Br-precovered Mo(110) (5.3 Br per nm²) with adsorbed CH₃O, surface cell area 1.12 nm²; rev-vdW-DF2 (remark: the layer rearranges into a higher form than its reference, and a lower one may exist); shortest bond from adsorbate O to surface Mo 2.11 Å; C-H bond length within the adsorbate 1.10 Å; C-O bond length within the adsorbate 1.44 Å